Calculated properties

compound; symmetry; method; remark; result
W₂Mn₃Fe; No. 194; r²SCAN; -; "Bader volume averaged over W sites 16.6 Å³; Bader volume averaged over Mn sites 11.0 Å³; Bader volume averaged over Fe sites 11.9 Å³"
Cs₃La₂TbS₆; No. 12; r2SCAN+rVV10; 4f levels left out; "E above hull 8 meV per atom; crystallographic density D_x 4.57 g/cm³"